Crystal, Symmetry, System, Method, Result
Fe3Ga, -, "thin (111)-oriented layer, approx. thickness 8 Å, Mn instead of the outermost Fe", PBE, work function 4.40 eV
C40 TaSi2, P6222, "(0001) surface, 6.6 Å film", PBE, density of states within about 0.2 eV of the Fermi level 0.865 states/eV per atom